* gaseous InH2(NMe2), name: (dimethylamido)dihydridoindium: G0W0@ωB97X-D3(BJ)//ωB97X-D3(BJ) (remark: not checked against measurements) binding energy of the occupied level numbered 2 from the HOMO, degenerate sets counted once 10.7 eV, binding energy of the occupied level numbered 3 from the HOMO, degenerate sets counted once 10.8 eV, binding energy of the occupied level numbered 4 from the HOMO, degenerate sets counted once 12.9 eV, binding energy of the occupied level numbered 5 from the HOMO, degenerate sets counted once 13.6 eV, binding energy of the occupied level numbered 6 from the HOMO, degenerate sets counted once 13.7 eV, binding energy of the occupied level numbered 7 from the HOMO, degenerate sets counted once 14.9 eV
* gaseous GaMe2(OPh), name: dimethyl(phenoxo)gallium: G0W0@ωB97X-D3(BJ)//ωB97X-D3(BJ) (remark: not checked against measurements) binding energy of the occupied level numbered 2 from the HOMO, degenerate sets counted once 9.0 eV, binding energy of the occupied level numbered 3 from the HOMO, degenerate sets counted once 10.3 eV, binding energy of the occupied level numbered 4 from the HOMO, degenerate sets counted once 10.5 eV, binding energy of the occupied level numbered 5 from the HOMO, degenerate sets counted once 11.5 eV, binding energy of the occupied level numbered 6 from the HOMO, degenerate sets counted once 12.3 eV, binding energy of the occupied level numbered 7 from the HOMO, degenerate sets counted once 12.8 eV
* gaseous Zn(GeH3)Cl, name: chloro(germyl)zinc: G0W0@ωB97X-D3(BJ)//ωB97X-D3(BJ) (remark: not checked against measurements) binding energy of the occupied level numbered 2 from the HOMO, degenerate sets counted once 11.4 eV, binding energy of the occupied level numbered 3 from the HOMO, degenerate sets counted once 12.5 eV, binding energy of the occupied level numbered 4 from the HOMO, degenerate sets counted once 13.0 eV, binding energy of the occupied level numbered 5 from the HOMO, degenerate sets counted once 17.6 eV, binding energy of the occupied level numbered 6 from the HOMO, degenerate sets counted once 18.0 eV, binding energy of the occupied level numbered 7 from the HOMO, degenerate sets counted once 18.7 eV
* gaseous AlCl2(OMe), name: dichloro(methoxo)aluminium: G0W0@ωB97X-D3(BJ)//ωB97X-D3(BJ) (remark: not checked against measurements) binding energy of the occupied level numbered 2 from the HOMO, degenerate sets counted once 12.2 eV, binding energy of the occupied level numbered 3 from the HOMO, degenerate sets counted once 12.4 eV, binding energy of the occupied level numbered 4 from the HOMO, degenerate sets counted once 12.8 eV, binding energy of the occupied level numbered 5 from the HOMO, degenerate sets counted once 13.7 eV, binding energy of the occupied level numbered 6 from the HOMO, degenerate sets counted once 14.8 eV, binding energy of the occupied level numbered 7 from the HOMO, degenerate sets counted once 15.9 eV
* gaseous InH2(NHtBu), name: (tert-butylamido)dihydridoindium: G0W0@ωB97X-D3(BJ)//ωB97X-D3(BJ) (remark: not checked against measurements) binding energy of the occupied level numbered 2 from the HOMO, degenerate sets counted once 10.6 eV, binding energy of the occupied level numbered 3 from the HOMO, degenerate sets counted once 10.7 eV, binding energy of the occupied level numbered 4 from the HOMO, degenerate sets counted once 12.0 eV, binding energy of the occupied level numbered 5 from the HOMO, degenerate sets counted once 13.0 eV, binding energy of the occupied level numbered 6 from the HOMO, degenerate sets counted once 13.1 eV, binding energy of the occupied level numbered 7 from the HOMO, degenerate sets counted once 13.7 eV